Simulation summary

DFT (r2SCAN) predicts that Fe2Co3Ag3 (P4mm) has a D(E) averaged from about 0.2 eV below to about 0.2 eV above E<sub>F</sub> of 0.616 states/eV per atom, a spin polarization around the Fermi energy of -63.68 % and a maximum local spin moment of 3.155 μB.
DFT (PBEsol) predicts that trigonal RuCoNiSi<sub>6</sub> (No. 156) (P = 1.5 GPa) has a D(E) averaged from about 0.2 eV below to about 0.2 eV above E<sub>F</sub> of 0.343 states/eV per atom.
In the lab, Fe0.5Ni0.5 (alloy, Fm-3m) shows an ordered moment of 2.6 μB (for Fe, neutron diffraction and magnetometry). LDA (VWN) gives NiFe (Pmmn) a D(E) averaged from about 0.2 eV below to about 0.2 eV above E<sub>F</sub> of 1.008 states/eV per atom, a ⟨v<sub>F</sub>⟩ of 2.545 10⁵ m/s, a spin polarization around the Fermi energy of -32.90 % and a maximum local spin moment of 2.436 μB.
RPBE predicts that cubic LiAg<sub>7</sub> (No. 225) (keeping the LiPd<sub>7</sub> lattice) has a D(E) averaged from about 0.2 eV below to about 0.2 eV above E<sub>F</sub> of 0.287 states/eV per atom.
DFT (PBE) gives cubic FeCoNi<sub>2</sub> (No. 216) a D(E) averaged from about 0.2 eV below to about 0.2 eV above E<sub>F</sub> of 1.132 states/eV per atom, a ⟨v<sub>F</sub>⟩ of 2.198 10⁵ m/s, a spin polarization around the Fermi energy of -70.76 % and a maximum local spin moment of 2.722 μB.
DFT (r2SCAN) predicts that SrAl2TaO6 (P4/mmm) (at 2 GPa) has a D(E) averaged from about 0.2 eV below to about 0.2 eV above E<sub>F</sub> of 0.186 states/eV per atom.
AM05 gives Ag2Cu3NiSn2 (Pm) (-1.2% biaxial strain in the (001) plane) a D(E) averaged from about 0.2 eV below to about 0.2 eV above E<sub>F</sub> of 0.336 states/eV per atom.
DFT (PBEsol) gives FeIn2TiO6 (P-6m2) a D(E) averaged from about 0.2 eV below to about 0.2 eV above E<sub>F</sub> of 0.293 states/eV per atom, a spin polarization around the Fermi energy of -33.78 % and a maximum local spin moment of 3.788 μB.
DFT (PBE) gives orthorhombic Mg<sub>3</sub>B<sub>5</sub>C (No. 38) (-1.2% (010) biaxial strain) a D(E) averaged from about 0.2 eV below to about 0.2 eV above E<sub>F</sub> of 0.148 states/eV per atom, an E<sub>strained</sub> − E<sub>unstrained</sub> of 3.689 meV atom⁻¹ and an average in-plane stress (tensile positive) of -5.107 GPa.
DFT-LDA predicts that trigonal ZrNb<sub>3</sub>Mo<sub>2</sub>C<sub>3</sub> (No. 156) has a D(E) averaged from about 0.2 eV below to about 0.2 eV above E<sub>F</sub> of 0.501 states/eV per atom.
DFT-LDA predicts that TiVS4 (P-3m1) (-2.4% biaxial strain in the (0001) plane) has a D(E) averaged from about 0.2 eV below to about 0.2 eV above E<sub>F</sub> of 0.556 states/eV per atom, a maximum local spin moment of 0.000 μB and a spin polarization around the Fermi energy of 2.46 %.
DFT (PBE) gives PdNi3GeSi3 (Pm) (-2.25% biaxial strain in the (100) plane) a D(E) averaged from about 0.2 eV below to about 0.2 eV above E<sub>F</sub> of 0.291 states/eV per atom, an E<sub>strained</sub> − E<sub>unstrained</sub> of 8.951 meV atom⁻¹ and an average in-plane stress (tensile positive) of -4.380 GPa.
DFT (r2SCAN) predicts that Fe4CoPtNi4 (Pm) has a D(E) averaged from about 0.2 eV below to about 0.2 eV above E<sub>F</sub> of 0.666 states/eV per atom, a spin polarization around the Fermi energy of -54.45 % and a maximum local spin moment of 3.068 μB.
rev-vdW-DF2 predicts that trigonal ZrReSe<sub>3</sub>Te (No. 156) (P = 6 GPa) has a D(E) averaged from about 0.2 eV below to about 0.2 eV above E<sub>F</sub> of 0.895 states/eV per atom.
DFT (r2SCAN) gives orthorhombic V<sub>2</sub>HfTa<sub>2</sub>C<sub>5</sub> (No. 71) (+1.6% biaxial strain parallel to (010), zero out-of-plane strain) (remark: doubtful: the k-mesh, or the interpolation on it, may be too coarse) a D(E) averaged from about 0.2 eV below to about 0.2 eV above E<sub>F</sub> of 0.375 states/eV per atom.
PBE+SOC gives rock-salt YSb (Fm-3m) (at 4 GPa) a D(E) averaged from about 0.2 eV below to about 0.2 eV above E<sub>F</sub> of 0.154 states/eV per atom and a ⟨v<sub>F</sub>⟩ of 7.684 10⁵ m/s.
MS2 gives Bi3Cu3Sn2 (Pmm2) a D(E) averaged from about 0.2 eV below to about 0.2 eV above E<sub>F</sub> of 0.397 states/eV per atom.
DFT (PBE) gives B2 lead telluride (keeping the InTe lattice) a D(E) averaged from about 0.2 eV below to about 0.2 eV above E<sub>F</sub> of 0.612 states/eV per atom and a ⟨v<sub>F</sub>⟩ of 6.818 10⁵ m/s.
revPBE gives a sheet of ZrSnSe4 (+0.8% biaxial strain in its plane) a D(E) averaged from about 0.2 eV below to about 0.2 eV above E<sub>F</sub> of 0.190 states/eV per atom.
RPBE gives orthorhombic NbPtNi (No. 44) a D(E) averaged from about 0.2 eV below to about 0.2 eV above E<sub>F</sub> of 0.742 states/eV per atom and a ⟨v<sub>F</sub>⟩ of 4.227 10⁵ m/s.